Task: estimate the ωB97M-V//r2SCAN+rVV10 result for the reaction NH2* + ethanedithiol → C2H5S2* + NH3 (ethanedithiol = 1,2-ethanedithiol) on amorphous Si3N4 film surface with NH2 and NH site densities of 4.3 and 4.3 nm⁻², respectively (1.16 nm² supercell) (remark: not checked against measurements; its edge-sharing tetrahedra may be unusually reactive; one patch of a glass that a learned potential made; the slab has a lower form).
Answer: reaction energy before product desorption, relative to the separated reactants -0.72 eV and byproduct desorption energy, E_des 0.52 eV

Task: estimate the transition-state theory on r2SCAN+rVV10 result for the reaction RuO4 → RuO3* + O* on bare Rh(111) (0.99 nm² cell, gas at 10 Pa) (remark: this method missed its lab check on sticking probabilities; a bond of the adsorbed molecule is much longer than in the gas; a higher saddle may lie on the way; a lower path may exist; r2SCAN+rVV10's magnetism here may be an artefact).
Answer: activation energy of the reaction from the adsorbed state, from the local Arrhenius slope at 250 °C 0.06 eV, log10 of the prefactor of the reaction from the adsorbed state in s⁻¹ at 250 °C 12.7 and log10 k_fwd (k_fwd in s⁻¹, adsorbed reactant) at 250 °C 12.1

Q: What does transition-state theory on rev-vdW-DF2//r2SCAN+rVV10 give for the reaction Hf(NMe2)4 → C8H23HfN4* + H* (by C-H scission; Hf(NMe2)4 = tetrakis(dimethylamido)hafnium) at a full inhibitor layer of imidazole (bound by imidazole → C3H3N2* + ½ H2; 6.1 per nm²), less one molecule per cell, on clean W(110) surface (in-plane cell area 1.48 nm², pressure of the gas 10 Pa) (remark: not checked against measurements; the inhibitors move aside, over an unknown barrier; with estimated vibrations)?
A: The log10 k_fwd (k_fwd in s⁻¹, adsorbed reactant) at 250 °C is -8.6.

Task: estimate the RPBE//r2SCAN+rVV10 result for the reaction MoOCl3* + H2 → MoHCl3(OH)* on disordered RuO2 layer on Ru(0001), with 3.8 OH per nm² (a model of ruthenium's native oxide), carrying the product of O-H* + MoOCl4 → O-MoOCl3* + HCl (1.57 nm² supercell) (remark: not checked against measurements; its electronic state is in doubt; one patch of a glass that a learned potential made).
Answer: barrier height measured from the adsorbed state 1.32 eV, transition-state energy relative to the separated reactants 1.42 eV and reaction energy before product desorption, relative to the separated reactants 0.59 eV

Task: estimate the transition-state theory on optB88-vdW//r2SCAN+rVV10 result for the reaction [C7H8N]* + MoCl5 → Cl* + [C7H8N]MoCl4* at a full inhibitor layer of p-toluidine (bound by toluidine → C7H8N* + ½ H2; 5.6 per nm²), less one molecule per cell, on clean (100) surface of TiN (in-plane cell area 1.78 nm², pressure of the gas 10 Pa) (remark: not checked against measurements; each molecule is taken to wait as the bound ion; from a constrained structure, not a true saddle; in the adsorbed product the ligand only bridges to the surface; the adsorbed precursor is ionized, so this holds only at about one per cell; the product can fall back, so it assumes a further step that takes 1 s; the top may be a constrained point on the way into the layer; the top of the way in, as none of the reaction's own was located; with estimated vibrations).
Answer: log10 of the net rate per site in s⁻¹ at 250 °C, ignoring competing reactions -10.8, log10 of the net rate per site in s⁻¹ at 400 °C, ignoring competing reactions -11.2 and log10 of the net rate per site in s⁻¹ at 550 °C, ignoring competing reactions -11.8

Task: estimate the ωB97M-V//r2SCAN+rVV10 result for the reaction Ru(EtCp)* + H2 → RuH* + EtCpH on hydroxylated monoclinic ZrO2(-111), with 4.5 bridging OH per nm², carrying the product of O-H* + Ru(EtCp)(dmpd) → O-Ru(EtCp)* + Hdmpd (1.33 nm² supercell) (remark: not checked against measurements; a barrierless path may exist; from a constrained structure, not a true saddle).
Answer: transition-state energy relative to the separated reactants 0.22 eV

Q: What does optB88-vdW//r2SCAN+rVV10 give for the reaction C2H5S* → C2H5* + S* at a full inhibitor layer of diethyl disulfide (bound by Et2S2 → 2 C2H5S*; 2.7 per nm²) on clean Cu(111) surface (1.48 nm² supercell) (remark: r2SCAN+rVV10 missed its lab check on layers' densities and losses)?
A: The E_a is 1.16 eV.

Q: What does transition-state theory on HSE06-D3(BJ)//r2SCAN+rVV10 give for the reaction Si-H* + Ru(tmm)(CO)3 → Si-Ru(CO)3(tmm·H)* (Ru(tmm)(CO)3 = tricarbonyl(trimethylenemethane)ruthenium) on H/Si(110) (1 H on each first-layer Si) (in-plane cell area 1.25 nm², pressure of the gas 10 Pa) (remark: r2SCAN+rVV10 missed its lab check on sticking probabilities; from a constrained structure, not a true saddle; with estimated vibrations)?
A: The activation energy of the reaction from the adsorbed state, from the local Arrhenius slope at 250 °C is 1.58 eV, the log10 k_fwd (k_fwd in s⁻¹, adsorbed reactant) at 250 °C is -2.1, the log10 of the backward rate constant (s⁻¹) at 250 °C is 2.2 and the base-10 logarithm of the per-site forward rate in s⁻¹ at 250 °C, assuming no reverse reaction is -11.4.

Q: What does r2SCAN+rVV10 give for the reaction O-H* + Ru(EtCp)2 → O-Ru(EtCp)* + EtCpH (Ru(EtCp)2 = bis(ethylcyclopentadienyl)ruthenium) at a full inhibitor layer of (dimethylamino)dimethyl(3,3,3-trifluoropropyl)silane (bound by SiMe2(C2H4CF3)(NMe2) + H* → SiC5H10F3* + C2H7N; 2.1 per nm²), less one molecule per cell, on OH-terminated amorphous SiO2 (4.1 OH nm⁻²) (1.45 nm² supercell) (remark: not checked against measurements; one patch of a glass that a learned potential made; the slab has a lower form)?
A: The reaction energy before product desorption, relative to the separated reactants is 0.28 eV and the reaction energy from the separated reactants to the separated products is 1.77 eV.

Q: What does transition-state theory on optB88-vdW//r2SCAN+rVV10 give for the reaction MoCl5 → MoCl4* + Cl* at a full inhibitor layer of butanethiol (bound by BuSH → C4H9S* + ½ H2; 5.4 per nm²), less one molecule per cell, on clean Pt(111) surface (in-plane cell area 1.67 nm², pressure of the gas 10 Pa) (remark: not checked against measurements; from a constrained structure, not a true saddle; the inhibitors move aside, over an unknown barrier; the product can fall back, so it assumes a further step that takes 1 s; with estimated vibrations)?
A: The log10 of the net rate per site in s⁻¹ at 250 °C, ignoring competing reactions is 0.4, the log10 of the net rate per site in s⁻¹ at 400 °C, ignoring competing reactions is -2.6 and the log10 of the net rate per site in s⁻¹ at 550 °C, ignoring competing reactions is -4.6.

Task: estimate the transition-state theory on rev-vdW-DF2//r2SCAN+rVV10 result for the reaction Ge-H* + MoO2Cl2 → Ge-(MoO2Cl2·H)* on Si-OH/Ge-H-terminated Si0.5Ge0.5(100), every dimer having OH on its Si and H on its Ge, on alternate sides of the row (in-plane cell area 1.22 nm², pressure of the gas 10 Pa) (remark: this method missed its lab check on sticking probabilities; a lower, reacted state exists; one random arrangement of the alloy; the product can fall back, so it assumes a further step that takes 1 s; with estimated vibrations).
Answer: log10 of the net rate per site in s⁻¹ at 150 °C, ignoring competing reactions -6.8, log10 of the net rate per site in s⁻¹ at 250 °C, ignoring competing reactions -8.2, log10 of the net rate per site in s⁻¹ at 350 °C, ignoring competing reactions -9.2 and log10 of the net rate per site in s⁻¹ at 450 °C, ignoring competing reactions -9.8

Q: What does transition-state theory on optB88-vdW//r2SCAN+rVV10 give for the reaction [C6H6N]* + ZrCl4 → Cl* + [C6H6N]ZrCl3 at a full inhibitor layer of aniline (bound by aniline + OH* → C6H6N* + H2O; 4.2 per nm²), less one molecule per cell, on amorphous HfO2 with 6.7 OH per nm² (1.19 nm² cell, gas at 10 Pa) (remark: not checked against measurements; from a constrained structure, not a true saddle; in the adsorbed product the ligand only bridges to the surface; one patch of a glass that a learned potential made; the constraint may raise the top; the products lie above the transition state; with estimated vibrations)?
A: The log10 of the net rate per site in s⁻¹ at 150 °C, ignoring competing reactions is -3.6, the log10 of the net rate per site in s⁻¹ at 250 °C, ignoring competing reactions is 0.5 and the log10 of the net rate per site in s⁻¹ at 350 °C, ignoring competing reactions is 1.9.

Q: What does transition-state theory on optB88-vdW//r2SCAN+rVV10 give for bis(ethylcyclopentadienyl)ruthenium adsorbed on a full inhibitor layer of aniline (bound by aniline + OH* → C6H6N* + H2O; 3.3 per nm²) on hydroxylated hexagonal La2O3(0001) (10.0 OH/nm²) (in-plane cell area 1.20 nm², pressure of the gas 10 Pa) (remark: not checked against measurements; the slab has a lower form; the surface has many forms, and lower ones may exist; with estimated vibrations)?
A: The log10 of the equilibrium fractional coverage of the molecular (non-dissociated) precursor state at 250 °C, ignoring its reactions is -5.6.

Task: estimate the transition-state theory on r2SCAN+rVV10 result for the reaction C4H10O3P* → C4H10O2P* + O* at a full inhibitor layer of butylphosphonic acid (bound by BuPO3H2 → PC4H10O3* + ½ H2; 5.4 per nm²) on bare Co(0001) (1.47 nm² cell) (remark: this method missed its lab check on layers' densities and losses; with estimated vibrations).
Answer: forward activation energy from the Arrhenius equation at 250 °C 1.64 eV, log10 of the forward Arrhenius prefactor in s⁻¹ at 250 °C 13.3, log10[k₊ (s⁻¹)] for the forward reaction at 250 °C -2.5 and base-10 logarithm of the per-site forward rate in s⁻¹ at 250 °C, assuming no reverse reaction -2.5

Task: estimate the transition-state theory on ωB97M-V//r2SCAN+rVV10 result for the reaction O-H* + MoO2Cl2 → O-MoO2Cl* + HCl on GaN(0001), with OH on three in four of the top Ga atoms and H2O on the rest (1.05 nm² cell, gas at 10 Pa) (remark: r2SCAN+rVV10 missed its lab check on sticking probabilities; a lower path may exist; includes a rearrangement of the surface; other bonds change too; the polar slab has an unscreened field; the slab has a lower form).
Answer: log10 of the net rate per site in s⁻¹ at 150 °C, ignoring competing reactions -0.7, log10 of the net rate per site in s⁻¹ at 250 °C, ignoring competing reactions 0.0, log10 of the net rate per site in s⁻¹ at 350 °C, ignoring competing reactions -0.5 and log10 of the net rate per site in s⁻¹ at 450 °C, ignoring competing reactions -0.8

Task: estimate the transition-state theory on r2SCAN+rVV10 result for the reaction [C6H12BO2]* + Ru(tmm)(CO)3 → [C6H12BO2]Ru(tmm)(CO)2* + CO (Ru(tmm)(CO)3 = tricarbonyl(trimethylenemethane)ruthenium) at a full inhibitor layer of pinacolborane (bound by HBpin → BC6H12O2* + ½ H2; 2.5 per nm²) on clean Ru(0001) surface (in-plane cell area 1.57 nm², pressure of the gas 10 Pa) (remark: not checked against measurements; a structure isn't fully relaxed; from a constrained structure, not a true saddle; with estimated vibrations).
Answer: log10 of the prefactor of the reaction from the adsorbed state in s⁻¹ at 250 °C 12.5 and log10 k_fwd (k_fwd in s⁻¹, adsorbed reactant) at 250 °C -18.4